Calculated properties

compound & symmetry & method & result \\
\hline
orthorhombic Rb2Pd3Se4 & Fddd & HSE & calculated smallest direct gap 1.80 eV; calculated Eg (with SOC) 1.61 eV \\
tetragonal MgNiIrSn & I-4m2 & r²SCAN & Ni 3d projected DOS at the Fermi level (states/eV per Ni atom) 0.46; Ir 5d projected DOS at the Fermi level (states/eV per Ir atom) 0.38; Sn 5s projected DOS at the Fermi level (states/eV per Sn atom) 0.038; Sn 5p projected DOS at the Fermi level (states/eV per Sn atom) 0.29 \\
Tl2In2SnCl6 & C2/m & r²SCAN+rVV10 & calculated minimum direct band gap with spin-orbit coupling 2.05 eV \\
rhombohedral CaMgAu4Zn2 & R-3m & r²SCAN & ε2^inter(3 eV) 7.6; ε2^inter(5 eV) 3.9 \\